Computed values

Q: What does r2SCAN+U shifted to the HSE06 gap give for Fr3Ce(PO4)2 (space group P-3m1)?
A: The long-wavelength index of refraction is 1.68, the electronic contribution to the dielectric constant is 2.82, the n at 589 nm is 1.70, the Δn(λ → ∞) is 0.024, the Δn(589 nm) is 0.025 and the Abbe number is 68.

Q: What does r²SCAN give for YNi4Ga (space group P-6m2)?
A: The perceptual lightness L* is 82, the redness (a*) is 2, the CIE b* is 7 and the C* is 8.